Simulation summary

1. Y$_2$Re$_2$CSi$_2$ (C2/m): DFT (r2SCAN) density of states within about 0.2 eV of the Fermi energy 0.518 states/eV per atom
2. Hf5Zr3N8 (P2/m), -2.25% biaxial strain in the (001) plane, other dimensions held: DFT (PBEsol) calculated energy band gap 0.00 eV
3. cesium silver cadmium telluride (CsAgCdTe$_2$) (I-4m2): DFT (r2SCAN) hole eff. mass (directional harmonic avg.) 0.477 m_0, 50th-percentile optical transition energy 4.716 eV
4. manganese vanadium boride (MnV$_2$B$_4$) (Immm): r2SCAN+rVV10 density of states within about 0.2 eV of the Fermi energy 0.366 states/eV per atom, spin polarization near the Fermi level 1.44 %, maximum local spin moment 2.436 Bohr magnetons
5. BaSrZn2Cl8 (I-4): DFT (r2SCAN) 50th-percentile optical transition energy 9.976 eV
6. FePt3Ni3 (R3m): PET-OMat-S (machine-learned potential) average volume per atom 13.3 A^3/atom
7. RbAsH4 (C2): DFT (PBEsol) hole eff. mass (directional harmonic avg.) 0.710 m_0
8. sodium lanthanum titanium oxide (NaLaTi$_2$O$_6$) (P4/mmm), +2% biaxial strain in (100), no Poisson relaxation: DFT (r2SCAN) strain energy 12.44 meV/atom, mean in-plane stress σ$_∥$ (positive = tensile) 8.526 GPa
9. Sc2Si4O11 (P-1), -0.8% uniaxial strain along [100]: r2SCAN+D3(BJ) average volume per atom 14.2 A^3/atom
10. MnRhNiGa intermetallic (Pmmm): PBEsol+DMFT largest screened d-shell local moment in the paramagnetic phase 3.705 Bohr magnetons, largest equal-time local magnetic moment of any d shell 3.835 Bohr magnetons
11. vanadium nickel silicide (VNiSi) (Pnma), ε$_{biax}$ = -1% in the (010) plane: PET-OMat-S (machine-learned potential) strain energy 2.255 meV/atom, mean in-plane stress σ$_∥$ (positive = tensile) -2.971 GPa
12. strontium niobium fluoride (SrNbF$_6$) (Fm-3m): DFT (PBEsol) average volume per atom 20.9 A^3/atom
13. Ta$_4$Pd intermetallic (I4/m), at 2.5 GPa: DFT (r2SCAN) density of states within about 0.2 eV of the Fermi energy 0.834 states/eV per atom
14. C17H15PO4 (P1): MS-PBEl (remark: doubtful: it includes the strain energy of another functional's geometry) formation energy from the elements -0.24 eV per atom
15. YFeB (P4/nmm), +2% biaxial strain in the (001) plane: MS1 (remark: doubtful: it relaxed to a cell whose proportions differ from the given one's by over 8%) magnetic moment per atom 0.52 μB per atom
16. ordered GaTa$_{0.25}$Nb$_{0.75}$O$_4$ (C2): DFT (PBEsol) average volume per atom 10.6 A^3/atom
17. UCo$_4$Ga intermetallic (F-43m): DFT (PBEsol) formation energy from the elements -0.19 eV per atom
18. CdSnS (Cmcm), at 1 GPa: r2SCAN+rVV10 density of states within about 0.2 eV of the Fermi energy 0.245 states/eV per atom
19. VGeO$_4$ (Cmmm): PET-OMat-S (machine-learned potential) ΔE vs. I41md order -0.554 meV/atom
20. YCoGa$_5$ intermetallic (P4/mmm), ε$_{biax}$ = +2.25% in the (001) plane: MACE-MPA-0 (machine-learned potential) strain energy 8.447 meV/atom, mean in-plane stress σ$_∥$ (positive = tensile) 3.291 GPa
21. Sc2NbSbO8 (Cmmm): SevenNet-0 (machine-learned potential) (remark: without LO-TO splitting) maximum zone-center phonon frequency (no LO-TO splitting) 749 cm^-1
22. Cs$_2$NiBrCl$_5$ (I4mm): PET-OMat-S (machine-learned potential) C44 3.64 GPa, ν$_H$ 0.336, longitudinal wave velocity of the polycrystalline aggregate 2.246 km/s, shear sound speed (polycrystalline) 1.117 km/s, elastic Debye temperature θ$_D$ 117.2 K
23. silver chromium tin sulfide (Ag$_2$Cr$_2$SnS$_6$) (C2/m), ordered C2/m structure with 67% unlike-atom pairs: TASK maximum local spin moment 3.308 Bohr magnetons
24. tantalum vanadium platinum selenide (TaVPt$_2$Se$_8$) (P-1): DFT (r2SCAN) (remark: doubtful: it includes the strain energy of another functional's geometry) formation energy from the elements -0.60 eV per atom